DFT results

## FeNiTi2O6 (R3)
revPBE results
net moment: 0.60 μB/atom

## Fe4PbMn3O12 (Immm)
DFT-r2SCAN results
net moment: 0.18 μB/atom

## Li3Fe3PdO8 (R-3m), biaxial ε∥ = -1.6%, (0001) plane
DFT-r2SCAN results
net moment: 1.00 μB/atom

## strontium manganite (C222_1), biaxial ε∥ = +3%, (001) plane
DFT-PBE results
remark: not the ground state
net moment: 0.60 μB/atom